DFT results

LaN2OTa (010) in #57, 8.4 Å film by HSE06 -> E_vac − E_VBM 5.74 eV
AuHS in #39, atomically thin sheet, 1 layer by LDA -> E_vac − E_VBM 4.98 eV
MgS2 (11-20) in #166, 9.8 Å film by GGA-PBEsol -> E_vac − E_VBM 4.97 eV
O4TmV (110) in #141, 5.0 Å film by r²SCAN -> E_vac − E_VBM 7.48 eV
BrRhTe in #11, atomically thin sheet, 1 layer by LDA -> E_vac − E_VBM 6.00 eV
Al3As3InSb (010) in #8, 10.4 Å film by mBEEF -> E_vac − E_VBM 5.57 eV
RaS3Sr2 (11-20) in #164, 8.7 Å film by GGA-PBEsol -> E_vac − E_VBM 4.05 eV
O4SrW, (010)-oriented film, about 12 Å thick (on the ordered crystal's own axes) by r²SCAN -> E_vac − E_VBM 7.03 eV
Sc2Te3 (11-20) in #148, 10.6 Å film by r²SCAN -> E_vac − E_VBM 5.74 eV
AgGaO2 (100) in #33, 13.6 Å film by GGA-PBEsol -> E_vac − E_VBM 5.61 eV
Al2GaP2Sb (010) in #8, 6.0 Å film by HSE06 -> E_vac − E_VBM 5.78 eV
CdMgSe3Zn (010) in #44, 4.2 Å film by SCAN+rVV10 -> E_vac − E_VBM 6.18 eV